First-principles data

optB88-vdW//rev-vdW-DF2 predicts that surface decomposition of Ru(CH₂CHCCH₂)* to Ru* + CH₂CHCCH₂* over Ru(10-15) (remark: this method puts whole depositions too far uphill) has a reaction energy for separately adsorbed reactants and products of 0.07 eV.
RPBE//r²SCAN+rVV10 predicts that the etch step *MoOF2 + *F → MoOF3(g) (the Mo is an adatom, and takes F from the terrace) on (110) surface of molybdenum carrying 8.0 F per nm² on the terrace (1.12 nm² cell) (remark: not checked against measurements; the open-shell product is less sure) has an energy change of reaction through to fully separated products of 1.85 eV.